Calculated properties

Formula & Space group & Case & Method & Remark & Result & experiment \\
\hline
ordered Hf$_{0.25}$Ti$_{0.75}$O$_2$ & #71 & - & PW91 & - & calculated width of the largest electronic gap close to E$_F$ 1.978 eV; calculated electronic gap between occupied and empty levels 1.978 eV & - \\
Ca$_2$Be$_4$As$_3$P & #1 & - & r2SCAN & - & calculated width of the largest electronic gap close to E$_F$ 0.932 eV; calculated electronic gap between occupied and empty levels 0.932 eV & - \\
AgCd$_2$CCl & #6 & neutral cadmium vacancy defect, supercell of 30 atoms & HSE06@PBE & doubtful & calculated width of the largest electronic gap close to E$_F$ 0.873 eV & - \\
ordered AlAs$_{0.5}$Sb$_{0.5}$ & #156 & - & r2SCAN & - & calculated width of the largest electronic gap close to E$_F$ 0.760 eV; calculated electronic gap between occupied and empty levels 0.760 eV & - \\
AlInN2 & R3m & - & HSE06 & - & calculated width of the largest electronic gap close to E$_F$ 1.948 eV; calculated electronic gap between occupied and empty levels 1.948 eV & Al0.5In0.5N (alloy, wurtzite, P63mc): optical gap 2.56 eV (film, sputtered on sapphire, degenerate n-type 10^20-10^21 cm-3, Burstein-Moss shifted) \\
zinc-blende TiC & F-43m & As substituting for C, 1 in 16 & HSE03 & - & calculated width of the largest electronic gap close to E$_F$ 0.671 eV; calculated electronic gap between occupied and empty levels 0.000 eV & - \\
zinc-blende ZnS & - & - & HSE06 & - & calculated width of the largest electronic gap close to E$_F$ 3.071 eV; calculated electronic gap between occupied and empty levels 3.071 eV & band gap 3.68 eV (cubic, 298 K) \\
Mg$_5$ZnO$_6$ & #12 & copper substitutional on magnesium (site 2 of 3), doped with 10% copper & HSE06 & doubtful & calculated width of the largest electronic gap close to E$_F$ 2.958 eV & - \\